crystal  space group  system  theory  strain energy per atom [meV atom⁻¹]  stress along the uniaxial loading direction (positive for tension) [GPa]
antifluorite Rb2S  No. 225  +2.25% uniaxial strain along [001], other dimensions held  PET-MAD-S 1.6 (machine-learned potential)  1.858  0.679
ordered In0.5Al0.5P  No. 115  -1.2% uniaxial strain along [100]  r²SCAN  1.220  -1.391